Simulation summary

HfTiCu3 (P21/m), 2 + 2 superlattice by vdW-DF2 (remark: doubtful: it includes the strain energy of another functional's geometry) → formation energy from the elements -0.07 eV per atom
Sc3CuPt (#10), 1 + 1 superlattice by r²SCAN+SOC → formation energy from the elements -0.64 eV per atom
LiIr2Si (#225) by DFT-PBEsol → formation energy from the elements -0.70 eV per atom
Ba2Sr2Pt2AuZn (P3m1), 4 + 4 superlattice by DFT-r2SCAN → formation energy from the elements -0.64 eV per atom
TaNi2 (I4/mmm) by RPA@r²SCAN → formation energy from the elements -0.29 eV per atom
Sc3ZnN (Pm-3m) by DFT-HSE06 (remark: doubtful: it includes the strain energy of another functional's geometry) → formation energy from the elements -1.08 eV per atom
CoSnPb (P4/mbm), 1 + 1 superlattice by SevenNet-0 (machine-learned potential) → formation energy from the elements 0.04 eV per atom
Ni2C (#194) by DFT-PBEsol → formation energy from the elements 0.21 eV per atom
NbRu2Al (#123) by DFT-HSE06 (remark: doubtful: it includes the strain energy of another functional's geometry) → formation energy from the elements -0.85 eV per atom
Pd5Pt5Ru2 (#47), 1 + 1 superlattice by DFT-r2SCAN → formation energy from the elements 0.05 eV per atom
V3Cr3Sn2 (R-3), 2 + 2 superlattice by DFT-PBEsol → formation energy from the elements 0.01 eV per atom
Y2SnGe (#38), 3 + 3 superlattice by DFT-r2SCAN → formation energy from the elements -0.91 eV per atom
Y2Co3RuSi2Ge2 (#6), 2 + 2 superlattice by DFT-r2SCAN (remark: doubtful) → formation energy from the elements -0.71 eV per atom
CaLaGa4 (#216) by rev-vdW-DF2 (remark: doubtful: it includes the strain energy of another functional's geometry) → formation energy from the elements -0.53 eV per atom
ScTiAu2 (P2/m), 2 + 2 superlattice by DFT-PBEsol → formation energy from the elements -0.61 eV per atom
Co4Ag2AlSn (#123), 1 + 1 superlattice by DFT-HSE06 (remark: doubtful: it includes the strain energy of another functional's geometry) → formation energy from the elements 0.14 eV per atom
Sc2Hf4AsP (C2/m), 2 + 2 superlattice by DFT-HSE06 → formation energy from the elements -0.79 eV per atom
Nb6TlIn (#200), 1 + 1 superlattice by SevenNet-0 (machine-learned potential) → formation energy from the elements 0.11 eV per atom
AgCu2Br4 (#111) by DFT-PBEsol → formation energy from the elements -0.42 eV per atom
TaNb2In (#13), 2 + 2 superlattice by DFT-HSE06 → formation energy from the elements 0.15 eV per atom
CuAgCd10 (#123), 1 + 1 superlattice by PET-OMat-S (machine-learned potential) → formation energy from the elements 0.01 eV per atom
Mn2FeIr2CoAlGa (Pmm2), 1 + 1 superlattice by DFT-HSE06 (remark: doubtful: the cells may differ in a second way, such as a distortion that only some of them made, so their differences needn't come from the stated change) → formation energy from the elements -0.50 eV per atom
Ba2ZnHgO4 (P2/m), 1 + 1 superlattice by mBEEF (remark: doubtful: it includes the strain energy of another functional's geometry) → formation energy from the elements -2.03 eV per atom
RbK2Cu3P2 (#166) by DFT-PBEsol → formation energy from the elements -0.31 eV per atom